{"compound": "SrCaTi2O6", "space_group": "P4/mmm", "system": "2 + 2 superlattice", "method": "hybrid DFT (HSE06)", "remark": "doubtful: two programs disagree under PBEsol", "optical constant k at λ = 193 nm": 1.484}